DFT results

## intermetallic CrMn2Ni [Fm-3m], +3.6% equibiaxial strain in (001), other strain components zero
optPBE-vdW results
remark: doubtful; without LO-TO splitting
highest Γ-point phonon frequency: 222 1/cm

## AsAuSi [R3m]
PET-OMat-S (machine-learned potential) results
remark: without LO-TO splitting
highest Γ-point phonon frequency: 464 1/cm